a-In-Zn-O (cation ratio In:Zn = 1:5), Zn atom (bonded to 4 O at 1.89 to 2.04 Å), sample 2, generated by quenching, no defect introduced by HSE06 on r2SCAN geometries (remark: such values missed their lab check; a learned potential made the glass) → ⁶⁷Zn quadrupole coupling C_Q (eQV_zz/h) -21.2 MHz
Si–N bond-breaking reaction between H₂F₃⁻ and a cluster mimicking silicon nitride (SiF₃-N(SiH₃)₂) under aqueous conditions, 3 extra explicit H2O, [etchant] = 1 M, associative pathway by ωB97M-V/C-PCM//B3LYP-D4 (remark: this method missed its lab check; the change with temperature is unreliable; ωB97M-V's Si-N barriers are far below those from measured etch rates) → log10 of the Eyring rate constant per bond (s⁻¹) at 80 °C and 1 M etchant 6.3